Experimentally, unstrained TiO2 (anatase, I41/amd) has an electron mass of 1 m_e (smallest effective mass, slightly oxygen-deficient). Within LDA, TiO2 in P6_422, no. 181 ((0001)-plane biaxial strain: -2%) is found to have a conduction-band effective mass of 1.12 m0. Mg2CdZn2O5 in R3m (-1% uniaxial strain along [11-20]) was studied in GGA-PBE, where its conduction-band effective mass equals 0.22 m0. Within GGA-PBE, Zn2Hg2PbS5 in Imm2, no. 44 (at the lattice parameters of CdHg2Zn2S5) is found to have a conduction-band effective mass of 0.44 m0. Ti2SrGeO6 in P4/mmm, no. 123 (pressurized to 2 GPa) was studied in GGA-PBEsol (remark: doubtful), where its conduction-band effective mass equals 0.57 m0. Within GGA-PBEsol, ordered AlAs0.8Sb0.2 in R3m, no. 160 is found to have a conduction-band effective mass of 0.10 m0. ScLuO3 in I4/mcm, no. 140 was studied in GGA-PBE, where its conduction-band effective mass equals 0.36 m0. Within GFN1-xTB (tight binding), 2H-WSe2 in P6_3/mmc, no. 194 ((0001)-plane biaxial strain: -0.75%) is found to have a conduction-band effective mass of 0.52 m0. Within GGA-PBEsol, ordered Ge0.5Si0.5O2 in F-43m, no. 216 (at the lattice parameters of SnSiO4) is found to have a conduction-band effective mass of 0.35 m0. Within GGA-PBE, ordered Rb0.5K0.5Au3S2 in Cm, no. 8 (uniaxially strained by -2.25% along [001], zero transverse strain) is found to have a conduction-band effective mass of 0.37 m0. Within PBEsol+D3, GaAl2As3 in I-4m2, no. 119 ((110)-plane biaxial strain: +3%) is found to have a conduction-band effective mass of 0.08 m0. Within GFN1-xTB (tight binding), ordered W0.25Mo0.75S2 in Cmcm, no. 63 (remark: doubtful: it relaxed to a cell whose proportions differ from the given one's by over 8%) is found to have a conduction-band effective mass of 0.79 m0. IrSbTe in Pca2_1, no. 29 was studied in GGA-PBEsol, where its conduction-band effective mass equals 0.57 m0. TiNaKO3 in C2/c, no. 15 (uniaxial [010] strain of -1.5%) was studied in GGA-PBE, where its conduction-band effective mass equals 3.38 m0. Within mBJ, HfSiC2 in P6_3mc, no. 186 ((0001)-plane biaxial strain: -0.8%) is found to have a conduction-band effective mass of 0.63 m0. Sr3AsSb in Pm-3m, no. 221 (pressurized to 1 GPa) was studied in GGA-PBEsol (remark: doubtful: the gap is so narrow that the bands may be inverted), where its conduction-band effective mass equals 0.03 m0. ordered Mg0.5Cd0.5Sn0.5Ge0.5O3 in R3, no. 146 was studied in LDA, where its conduction-band effective mass equals 0.23 m0. CaMg2PBi in P3m1, no. 156 ((11-20)-plane biaxial strain: +1.2%) was studied in GGA-PBEsol (remark: doubtful), where its conduction-band effective mass equals 0.12 m0. Within GGA-PBE, ordered Cd0.5Zn0.5Se0.5Te0.5 in P3m1, no. 156 is found to have a conduction-band effective mass of 0.07 m0. An ultrathin sheet of ordered Zn0.5Hg0.5Br2 (biaxial in-plane strain ε = +1.2%) was studied in GGA-PBE, where its conduction-band effective mass equals 0.40 m0. ordered Ge0.75Si0.25O2 in P2/m, no. 10 was studied in GGA-PBE, where its conduction-band effective mass equals 0.26 m0. Within GFN1-xTB (tight binding), ordered MoS0.5Se1.5 in P3m1, no. 156 (remark: doubtful: it relaxed to a cell whose proportions differ from the given one's by over 8%) is found to have a conduction-band effective mass of 0.90 m0. Within GGA-PBEsol, β-NaS in P6_3/mmc, no. 194 is found to have a conduction-band effective mass of 0.47 m0. Within GGA-PBEsol, an ultrathin sheet of SnO2 (+1% in-plane uniaxial strain perpendicular to the shortest lattice vector) is found to have a conduction-band effective mass of 0.35 m0. B2NP in Cmm2, no. 35 was studied in PBE+D3(BJ), where its conduction-band effective mass equals 0.42 m0.